ScNbGe in P4/nmm, #129
functional: hybrid DFT (HSE06)
near-Fermi-level density of states (DOS, window half-width ≈ 0.2 eV): 0.794 states/eV per atom

Hg2Mo2O7 in P-1, #2, Cd_{Hg} defect (site 2 of 2), 1/8 substitution
functional: r2SCAN+rVV10
calculated largest energy gap near the Fermi level: 2.332 eV
calculated occupied-unoccupied gap: 2.332 eV